GGA-PBEsol predicts that ZrMnSi (Pnma) has a highest magnetic moment on any atom of 1.80 μ_B, a μ_0M_s of 0.00 T, a magnitude of the spin polarization at the Fermi level of 0.00 % and an energy gain of the FM state over the most stable alternative spin configuration of -11 meV per magnetic atom.